Simulation summary

Calculations on hexagonal CsSiAsTe (P6<sub>3</sub>mc) with r²SCAN yield an E<sub>form</sub> of -0.63 eV atom⁻¹.
Calculations on cubic ZrC<sub>7</sub> (P-43m) with r²SCAN yield an E<sub>form</sub> of 1.46 eV atom⁻¹.
With r²SCAN, we obtain for C40 WAl<sub>2</sub> an E<sub>form</sub> of -0.02 eV atom⁻¹.
With r²SCAN, we obtain for fergusonite YNbO<sub>4</sub> an E<sub>form</sub> of -3.46 eV atom⁻¹.
Calculations on orthorhombic La<sub>4</sub>RuN<sub>5</sub> (Immm) with r²SCAN+rVV10 yield an E<sub>form</sub> of -1.34 eV atom⁻¹.
Calculations on Ge6W8Mo3As6Te5Se2S15 (P3) with r²SCAN+rVV10 yield an E<sub>form</sub> of -0.53 eV atom⁻¹.
Calculations on tetragonal ThRhPd<sub>2</sub> (P4/mmm) (spin-paired calculation) with r²SCAN+rVV10 yield an E<sub>form</sub> of -0.91 eV atom⁻¹.
With r²SCAN+rVV10, we obtain for tetragonal CdIn<sub>4</sub>Al<sub>2</sub>As<sub>4</sub>Se<sub>4</sub> (I-4m2) an E<sub>form</sub> of -0.56 eV atom⁻¹.
Calculations on IrPO4 (Imma) with r²SCAN yield an E<sub>form</sub> of -1.57 eV atom⁻¹.
With r²SCAN, we obtain for CsGaP (Immm) an E<sub>form</sub> of -0.42 eV atom⁻¹.
Calculations on Si2C (P43212) with r²SCANh yield an E<sub>form</sub> of 0.27 eV atom⁻¹.
Calculations on tetragonal Ru<sub>4</sub>AlGe<sub>3</sub> (P4/mmm) with r²SCAN yield an E<sub>form</sub> of -0.37 eV atom⁻¹.
Calculations on monoclinic Ga<sub>4</sub>SnO<sub>8</sub> (C2/m) with r²SCAN yield an E<sub>form</sub> of -2.03 eV atom⁻¹.
Calculations on orthorhombic Ni<sub>2</sub>Ir (Cmcm) with r²SCAN yield an E<sub>form</sub> of 0.01 eV atom⁻¹.
Calculations on hexagonal MgZnGa (P6<sub>3</sub>mc) with r²SCAN yield an E<sub>form</sub> of -0.12 eV atom⁻¹.
With vdW-DF3-opt2, we obtain for rhombohedral Ta<sub>2</sub>Pb<sub>2</sub>CS<sub>2</sub> (R-3m) an E<sub>form</sub> of -0.71 eV atom⁻¹.
With HSE, we obtain for orthorhombic CaTa<sub>3</sub>ON<sub>5</sub> (Iba2) an E<sub>form</sub> of -1.41 eV atom⁻¹.
Calculations on tetragonal Ti<sub>8</sub>N<sub>7</sub> (P4/mmm) with r²SCAN yield an E<sub>form</sub> of -1.86 eV atom⁻¹.
Calculations on tetragonal Nb<sub>5</sub>Be<sub>2</sub>Si (I4/mcm) with GGA-PBEsol yield an E<sub>form</sub> of -0.34 eV atom⁻¹.
When NbS2 (phase not stated) is measured, the formation enthalpy is -356 kJ/mol (298.15 K). Calculations on NbS2 (C2/m) with r²SCAN+rVV10 yield an E<sub>form</sub> of -1.20 eV atom⁻¹.
Calculations on cubic CoAl<sub>2</sub> (Fm-3m) with r²SCAN yield an E<sub>form</sub> of -0.19 eV atom⁻¹.
With GGA-PBEsol, we obtain for Ti2BS (R-3m) an E<sub>form</sub> of -1.10 eV atom⁻¹.
Calculations on Y2Sc2Zr2BeB11 (Pm) with r²SCAN yield an E<sub>form</sub> of -0.77 eV atom⁻¹.
Calculations on cubic K<sub>2</sub>IrTaO<sub>6</sub> (Fm-3m) with r²SCAN yield an E<sub>form</sub> of -2.04 eV atom⁻¹.